DFT results

At the r²SCAN+rVV10 level, HgCd3S4 (space group P-43m) shows a one-dimensional rms displacement of Hg atoms at 298 K of 0.178 Å, a one-dimensional rms displacement of Cd atoms at 298 K of 0.148 Å and a one-dimensional rms displacement of S atoms at 298 K of 0.134 Å.

At the r²SCAN+rVV10 level, In(TeO3)F (space group P2_1/c) shows a one-dimensional rms displacement of In atoms at 298 K of 0.088 Å, a one-dimensional rms displacement of Te atoms at 298 K of 0.087 Å, a one-dimensional rms displacement of O atoms at 298 K of 0.106 Å and a one-dimensional rms displacement of F atoms at 298 K of 0.131 Å.